Calculated properties

Ti2CuGe4 [Cmcm], (010) surface; r²SCAN; WF 4.26 eV
monoclinic zirconium gallium sulfide (Zr₄Ga₂S) [C2/m], (203̄) face; r²SCAN; WF 3.73 eV